Computed values

When Va_N (q = 0) (next to 3 Al and 1 Sc) in AlScN2 (space group R3m, no. 160) (32 atoms/cell) is calculated with r2SCAN meta-GGA, the average outward movement of the atoms coordinating the defect site is 0.035 Å and the max. displacement of host atoms is 0.068 Å.
When a neutral Co vacancy (next to 6 Co and 6 Ir) in Ir3Co5 (space group I4/mmm) (32-atom cell) is calculated with r2SCAN meta-GGA, the average outward movement of the atoms coordinating the defect site is -0.012 Å and the max. displacement of host atoms is 0.049 Å.
We ran r2SCAN meta-GGA on Va_Ac (q = 0) (6-fold site) in CoAc4Cl5 (space group C2/m, no. 12) (30 atoms/cell) and found that its average outward movement of the atoms coordinating the defect site is -0.112 Å and its max. displacement of host atoms is 0.650 Å.
When In_Sc (q = 0) in In3FeSc3Ge2 (space group P31m, no. 157) (27 atoms/cell) is calculated with r2SCAN meta-GGA, the average outward movement of the atoms coordinating the defect site is 0.036 Å and the max. displacement of host atoms is 0.076 Å.
We ran r2SCAN meta-GGA on Va_Hf (q = 0) (next to 6 C) in ZrHf6C3N4 (space group C2/m, no. 12) (42 atoms/cell) and found that its average outward movement of the atoms coordinating the defect site is 0.122 Å and its max. displacement of host atoms is 0.126 Å.
When Va_Al (q = 0) (next to 4 P) in Al3NP2 (space group P63mc, no. 186) (48 atoms/cell) is calculated with r2SCAN meta-GGA, the average outward movement of the atoms coordinating the defect site is -0.087 Å and the max. displacement of host atoms is 0.256 Å.
When Va_Te (q = 0) (site 3 of 4) in Hg3CdTe4 (space group R3m, no. 160) (32 atoms/cell) is calculated with r2SCAN meta-GGA, the average outward movement of the atoms coordinating the defect site is -0.539 Å and the max. displacement of host atoms is 1.233 Å.
When a neutral Zn vacancy in CdZnI4 (space group P-4m2) (24-atom cell) is calculated with r²SCAN+D3(BJ), the average outward movement of the atoms coordinating the defect site is -0.139 Å and the max. displacement of host atoms is 0.823 Å.
We ran r2SCAN meta-GGA on N_C (q = 0) (site 2 of 2) in Hf5C4N (space group C2/m, no. 12) (30 atoms/cell) and found that its average outward movement of the atoms coordinating the defect site is 0.014 Å and its max. displacement of host atoms is 0.024 Å.
We ran r2SCAN meta-GGA on Fe_Hf (q = 0) in Co4FeHf (space group F-43m, no. 216) (24 atoms/cell) and found that its average outward movement of the atoms coordinating the defect site is -0.061 Å and its max. displacement of host atoms is 0.127 Å.
We ran r2SCAN meta-GGA on Va_W (q = 0) (site 3 of 3) in MoW3Nb2C6 (space group Pmm2, no. 25) (48 atoms/cell) and found that its average outward movement of the atoms coordinating the defect site is 0.130 Å and its max. displacement of host atoms is 0.149 Å.
When Va_Sn (q = 0) (site 1 of 2) in Sn2CdPb3Te6 (space group Pm, no. 6) (24 atoms/cell) is calculated with DFT (PBEsol), the average outward movement of the atoms coordinating the defect site is 0.117 Å and the max. displacement of host atoms is 0.260 Å.
When a neutral Si vacancy (site 1 of 3) in Ge2Si3C5 (space group Imm2) (50-atom cell) is calculated with r2SCAN meta-GGA, the average outward movement of the atoms coordinating the defect site is 0.149 Å and the max. displacement of host atoms is 0.281 Å.
When Va_Zn (q = 0) (next to 1 Ca, 4 Ir and 5 Zn) in Zn8Ir4Ca (space group I4/mmm, no. 139) (26 atoms/cell) is calculated with r2SCAN meta-GGA, the average outward movement of the atoms coordinating the defect site is -0.057 Å and the max. displacement of host atoms is 0.753 Å.
We ran r2SCAN meta-GGA on a neutral W vacancy in NbVW (space group Imma) (36-atom cell) and found that its average outward movement of the atoms coordinating the defect site is -0.146 Å and its max. displacement of host atoms is 0.170 Å.
When Rh_In (q = 0) in InRh2Zr2 (space group P4/mbm, no. 127) (30 atoms/cell) is calculated with r2SCAN meta-GGA, the average outward movement of the atoms coordinating the defect site is -0.089 Å and the max. displacement of host atoms is 0.228 Å.
We ran r2SCAN meta-GGA on Va_Ca (q = 0) in AuCaAs (space group P31m, no. 157) (27 atoms/cell) and found that its average outward movement of the atoms coordinating the defect site is -0.038 Å and its max. displacement of host atoms is 0.218 Å.
When a neutral Sb-on-Al antisite in In3AlAs2Sb2 (space group Amm2) (32-atom cell) is calculated with r2SCAN meta-GGA, the average outward movement of the atoms coordinating the defect site is 0.229 Å and the max. displacement of host atoms is 0.400 Å.
We ran DFT (PBEsol) on Va_Ga (q = 0) in Ga2InTe4 (space group I-4, no. 82) (35 atoms/cell) and found that its average outward movement of the atoms coordinating the defect site is -0.213 Å and its max. displacement of host atoms is 0.241 Å.
We ran r2SCAN meta-GGA on a neutral Ga-on-Al antisite (8-fold site) in Au3GaAl2 (space group P21/m) (24-atom cell) and found that its average outward movement of the atoms coordinating the defect site is 0.020 Å and its max. displacement of host atoms is 0.071 Å.
We ran r2SCAN meta-GGA on a neutral Ga-on-Al antisite in ZrGaAl2 (space group I4/mmm) (36-atom cell) and found that its average outward movement of the atoms coordinating the defect site is 0.009 Å and its max. displacement of host atoms is 0.061 Å.
When Va_As (q = 0) (site 2 of 2) in Ga5NAs4 (space group Imm2, no. 44) (30 atoms/cell) is calculated with r2SCAN meta-GGA, the average outward movement of the atoms coordinating the defect site is -0.192 Å and the max. displacement of host atoms is 0.645 Å.
We ran HSE06 hybrid DFT on Mg_Zn (q = 0) (site 1 of 2) in Zn2Cd4MgTe7 (space group Imm2, no. 44) (28 atoms/cell) and found that its average outward movement of the atoms coordinating the defect site is 0.096 Å and its max. displacement of host atoms is 0.098 Å.
When Nb_Cr (q = 0) in CrNb2 (space group I4/mmm, no. 139) (27 atoms/cell) is calculated with r2SCAN meta-GGA, the average outward movement of the atoms coordinating the defect site is 0.055 Å and the max. displacement of host atoms is 0.055 Å.